Calculated properties

## Y2CS (R-3m)
r2SCAN meta-GGA results
volume: 19.1 Å³ per atom

## Ca4Ir6O19 (I23), (100) slab
r2SCAN meta-GGA results
surface energy: 0.98 J/m²

## Na3Mg2SbS6 (C2/m)
HSE06 hybrid DFT results
calculated band gap: 2.11 eV

## PrAsO4 (I41/a)
HSE06 hybrid DFT results
volume: 12.9 Å³ per atom

## Ti3Sn2O10 (Cmm2)
an optimally tuned hybrid (PBE-based, with a spin-orbit correction) results
calculated excess of the least direct gap over the band gap, by the optimally tuned hybrid: 0.00 eV

## ordered Mg0.75Zn0.25Te (Pmn21)
r2SCAN meta-GGA results
density: 4.14 g/cm³
energy above competing phases: 12 meV/atom
cohesive energy: 2.89 eV/atom

## Ba2H3I (P-3m1)
r2SCAN meta-GGA results
shear modulus: 17 GPa
Young's modulus: 42 GPa

## Mg2CdTe3 (Cc)
G₀W₀@r2SCAN (with r2SCAN's spin-orbit coupling added) results
calculated least direct gap by G0W0 with spin-orbit coupling: 2.97 eV
calculated excess of the least direct gap over the band gap by G0W0 with spin-orbit coupling: 0.00 eV

## zircon-type HfSiO4
r2SCAN meta-GGA results
electron self-trapping energy: 0.55 eV
depth of the self-trapped electron's level: 1.33 eV

## Ag24S8ClF7 (R3)
HSE06 hybrid DFT results
calculated band gap: 1.58 eV

## Y3Pd (Pnma)
r2SCAN meta-GGA results
density: 5.48 g/cm³
energy above competing phases: -12 meV/atom
cohesive energy: 4.60 eV/atom
states at Fermi level: 0.92 per eV per atom

## AuRhTe4 (C2/m)
r2SCAN+rVV10 results
volume: 25.4 Å³ per atom